Calculated properties

* pristine anatase TiO2(101), Mo atom (bonded to 6 F, and to O of the surface) of intact adsorbed MoF6, coverage 0.86 per nm²: PBEsol ΔSCF on r2SCAN+rVV10 geometries (remark: not checked against measurements; at best metastable, as a reacted form is lower; less sure, as electrons probably drifted into a level that the hole pulls down; less sure for a transition metal in a compound) Mo 3d5/2 XPS peak shift in binding energy, referenced to Mo with 6 bonded F neighbours in MoF6 vapour -3.24 eV
* monoclinic HfO2(001) after fluorination, with 7.6 F atoms/nm² in bridge sites, Mo atom (bonded to 6 C) of intact adsorbed Mo(CO)6, coverage 0.95 per nm²: r2SCAN ΔSCF on r2SCAN+rVV10 geometries (remark: not checked against measurements; one of several forms of this termination; the surface is metastable, as it has a lower form; less sure for a transition metal in a compound) core-level Mo 3d5/2 binding-energy shift relative to Mo bonded to 6 C in gaseous hexacarbonylmolybdenum 0.12 eV, initial-state part of the Mo 3d5/2 shift (relative to Mo bonded to 6 C in gaseous hexacarbonylmolybdenum) 1.01 eV, final-state (screening) part of the Mo 3d5/2 shift (relative to Mo bonded to 6 C in gaseous hexacarbonylmolybdenum) -0.89 eV